The reaction Si-CH3 + H2O → Si-OH + CH4 of one molecule with one Si-CH3 bond in carbon-doped oxide (SiCOH) with two CH3 for every three Si (amorphous Si₂₇C₁₈O₄₅H₅₄ model) (one bond chosen as representative, 1.83 Å long, coordination 3 O + 1 C at the attacked Si and 3 H + 1 Si at the leaving C, angles to the bond at that C 108°, 111°, 113°) was studied in r²SCAN on r²SCAN+rVV10 geometries (remark: not checked against measurements; the glass is a bond-switching model), where its energy of the pre-reaction complex relative to the gas-phase molecule and the bare glass equals -0.30 eV. Within transition-state theory on RPBE//r²SCAN+rVV10, the etch step *NH + HF(g) → F (on 1 Ga) + *NH-H (HF splitting its H-F bond) on GaN(101̄0) with each surface Ga terminated by one F and each surface N by one H (0.99 nm² slab model) (remark: not checked against measurements) is found to have a log₁₀[r(1 Torr, 25 °C)/s⁻¹] for reaction from the gas phase (r per free site) of -25.8, a log₁₀[r(1 Torr, 250 °C)/s⁻¹] for reaction from the gas phase (r per free site) of -13.7, a log₁₀[r(1 Torr, 600 °C)/s⁻¹] for reaction from the gas phase (r per free site) of -7.2 and a log10 of the forward rate constant (s⁻¹) at 25 °C, starting from the adsorbed reactant of -18.3. a Si dangling bond (three O back bonds) near the interface of SiO₂ with the polar faces of 4H-SiC (4.6 Å into the amorphous SiO2 from interface 1, the Si face, (0001), of 4H-SiC against SiO2, total charge 0, reaction: Si• + NH3 → Si-NH2 + H) was studied in HSE06 (remark: one path at one site in one model; the bonds that change differ from those named; not checked against measurements), where its reverse barrier equals 0.56 eV. The Li-H pair (Li_Ga–Hᵢ) in monoclinic Ga₂O₃ (ground-state structure at each charge state q) was studied in HSE06 (remark: not checked against measurements), where its relaxation volume ΔV_rel of the +1 charge state, Fermi energy at the valence band edge equals 4.3 Å3 and its relaxation volume for q = +1, EF at the CBM equals 11.7 Å3. H2 adsorbed on amorphous Si3N4 with 4.3 NH2 and 4.3 NH per nm², carrying the product of N-H* + MoCl5 → N-MoCl4* + HCl (1.16 nm² cell) was studied in r²SCAN+rVV10 (remark: not checked against measurements; one patch of a glass that a learned potential made; the precursor's own reaction is doubtful; the slab has a lower form), where its molecular ΔE_ads (negative for binding) equals -0.08 eV. the electron-induced loss of a singly charged fluorine cation from gas-phase PtOF₂ leaving neutral PtOF and 2 free electrons was studied in PBE0-D3(BJ)//ωB97X-D3(BJ) (remark: not checked against measurements; a ground state's spin is unsure), where its thermodynamic threshold energy at 0 K equals 20.03 eV. Within rev-vdW-DF2, the band of the antisymmetric Si-H stretch of SiH2 bonded to two Si (one mode per cell) at the reacting site before the step SiH2* → Si* + H2(g) (bridging the two atoms of one dimer (Si and Si)) on otherwise clean Si(001)-2×1 (2.4 nm² cell) is found to have a harmonic wavenumber of 2152 cm⁻¹. Within optB88-vdW//rev-vdW-DF2, Al(N(CH₃)₂)3* on Al-terminated Al₃Ta(110) (remark: the same calculation in rev-vdW-DF2 missed its lab check on binding energies) is found to have a ΔG_ads (harmonic approximation, 200 °C, 10 Pa) of -1.41 eV, a ΔG_ads (harmonic approximation, 300 °C, 10 Pa) of -1.09 eV and a ΔG_ads (harmonic approximation, 400 °C, 10 Pa) of -0.77 eV.